Computed values

formula  symmetry  functional  average Bader volume of Ca [Å3]  average Bader volume of In [Å3]  average Bader volume of O [Å3]  average Bader volume of F [Å3]
Ca2 F1 In1 O3  No. 129  r2SCAN meta-GGA  13.2  10.9  15.7  17.1